| formula | space group | system | functional | remark | result |
|---|---|---|---|---|---|
| CoSe | R-3m, rhombohedral | atomically thin sheet, thickness 1 layer | r2SCAN+rVV10 | - | formation energy -0.04 eV per atom |
| AgFeKF6 | C2, monoclinic | - | r2SCAN | - | formation energy -2.28 eV per atom |
| Y2ScGa6 | P6/mmm | - | r2SCAN | doubtful: it includes the strain energy of another functional's geometry | formation energy -0.68 eV per atom |
| GaAu5Sr(100) surface | I-4m2, tetragonal | thickness t = 3.6 Å | LDA | doubtful: it includes the strain energy of another functional's geometry | surface energy 1.35 J/m² |
| V2CoNiSi2 | R-3m | - | r2SCAN | - | density of states within about 0.4 eV of the Fermi level 0.705 states/eV per atom; spin polarisation near the Fermi level 12.53 %; largest spin moment on one atom 0.943 μB |
| Cu2AgMg3 | P4/mmm, tetragonal | neutral C interstitial defect (C_{i}), 24-atom supercell, elemental reference states | LDA | doubtful: it includes the strain energy of another functional's geometry | formation energy 2.04 eV |
| AgSr4(001) surface | I4/m, tetragonal | thickness t = 6.0 Å | rev-vdW-DF2 | - | work function 2.74 eV |
| CuAgScY | F-43m, cubic | - | rev-vdW-DF2 | doubtful | mean Fermi velocity 3.919 10⁵ m/s |
| ZnY4Se3 | I4/mmm, tetragonal | - | r2SCAN+SOC | - | density of states within about 0.4 eV of the Fermi level 0.440 states/eV per atom |
| BaPbHf2O6 | Amm2 | Ga substituting for Pb, 1 in 4 | r2SCAN+rVV10 | - | net spin moment of the cell 1 μB; largest spin moment on one atom 0.216 μB |
| Zn2Hg2MgTe5 | I-4m2, tetragonal | Au replacing Mg (Au_{Mg}), 1/5 substitution | PET-OMat-S (machine-learned potential) | - | substitution energy 1.89 eV |
| Ta2Nb4VN7 | P-6m2 | - | PBEsol | - | elastic constant C33 825.9 GPa; elastic constant C44 236.0 GPa; Poisson's ratio (Hill average) 0.221 |
| TaCdZnN3 | C2/m, monoclinic | - | r2SCAN | - | mean electronic relative permittivity 9.778; long-wavelength refractive index (mean over directions) 3.127 |
| Ta8Ir | I4/mmm | (110) surface, 20.5 Å film | HSE06 | - | calculated band gap 0.00 eV |
| InAg2Au3(11-20) surface | P-6m2, hexagonal | thickness t = 4.4 Å | PBEsol | doubtful | work function 4.86 eV |
| Sn2CuSb3 | Cc, monoclinic | Ga replacing Sn (Ga_{Sn}) (site 2 of 2), 1/12 substitution | HSE06 | - | density of states within about 0.4 eV of the Fermi level 0.150 states/eV per atom |
| GaAl3Sb2As2 | Cmm2, orthorhombic | - | LDA | - | hole mass (harmonic mean over directions) 0.154 m_e; energy of mixing from Al3GaSb4 and Al3GaAs4 in the P-43m structure 30.66 meV/atom; shear modulus (Hill average) 37.29 GPa; Young's modulus (Hill average) 93.67 GPa; highest zone-centre vibration of the computed cell 363.6 cm⁻¹; Poisson's ratio (Hill average) 0.256 |
| Cu3TiO4(010) surface | Cm, monoclinic | thickness t = 5.9 Å | HISS | - | electron affinity 6.43 eV |
| A15 AuTi3 | - | Mo replacing Au (Mo_{Au}), 1/8 substitution | r2SCAN | - | density of states within about 0.4 eV of the Fermi level 1.145 states/eV per atom |
| Zr4CoPt | P4/mcc | (101) surface, 4.1 Å film | PBEsol | - | surface energy 1.90 J/m² |
| ScMgSe2 | P-3m1, trigonal | N replacing Se (N_{Se}) (next to 3 Mg and 3 Sc), 1/18 substitution | SevenNet-0 (machine-learned potential) | - | substitution energy 0.48 eV |
| CrInO2 | R-3m, rhombohedral | Tl replacing In (Tl_{In}), 1/7 substitution | PBEsol | - | lattice constant a 2.985 Å; lattice constant c 19.85 Å; mean distance from the doped site to its 2 nearest neighbours 2.438 Å; change in volume per atom 1.270 % |
| Zn2AgY3Mg3(10-10) surface | P-62m, hexagonal | thickness t = 6.5 Å | HSE06 | - | density of states within about 0.2 eV of the Fermi level 0.649 states/eV per atom |
| SmMn6Ge6 | P6/mmm | Al substituting for Ge (site 2 of 3), 1 in 18 | PBEsol | doubtful | spin polarisation near the Fermi level 54.39 %; net spin moment of the cell 47.82 μB |
| CoCrS2Br2 | P21/m | sheet, 2 layers | HSE03 | - | magnetic moment 0.50 μB per atom |
| MgZn4S4Se | Imm2 | Li substituting for Mg, 1 in 5 | r2SCAN | - | substitution energy 1.89 eV |
| Al2W3Zr3C4 | P3m1, trigonal | Nb replacing Zr (Nb_{Zr}) (site 2 of 3), 1/12 substitution | r2SCAN+SOC | - | density of states within about 0.4 eV of the Fermi level 0.394 states/eV per atom |
| GaPt2La2Ge5 | Amm2, orthorhombic | - | MS0 | doubtful: it includes the strain energy of another functional's geometry | formation energy -0.88 eV per atom |
| MoNbV2Te8 | Pmm2, orthorhombic | Mn replacing vanadium (Mn_{V}) (site 1 of 2), 1/4 substitution | r2SCAN | - | density of states within about 0.4 eV of the Fermi level 0.441 states/eV per atom; spin polarisation near the Fermi level 23.67 %; net spin moment of the cell 7.041 μB; largest spin moment on one atom 3.547 μB |
| LaAu2GaSi | P4/nmm | (100) surface, 6.5 Å film | BLYP | - | work function 3.30 eV |
| Al2CuO4 | Fd-3m, cubic | Re replacing Al (Re_{Al}), 1/8 substitution | PBEsol | doubtful | density of states within about 0.4 eV of the Fermi level 0.451 states/eV per atom; net spin moment of the cell 0.001 μB; largest spin moment on one atom 0.782 μB |
| Li2Nb2Se3S | P3m1 | (11-20) surface, 3.4 Å film | r2SCAN+D3(BJ)-ATM | doubtful | work function 4.76 eV |